tetragonal Fe2SSe (#99), atomically thin sheet, 3-layer-thick film by LDA (remark: doubtful) => E_vac − EF 4.55 eV